DFT results

Task: estimate the r²SCAN result for the (11-20) MgRh2Sn2 surface in P-3m1.
Answer: work function 4.32 eV

Q: What does r²SCAN give for the (111) YCoGe2 surface in Cmcm (no spin)?
A: The work function is 3.90 eV.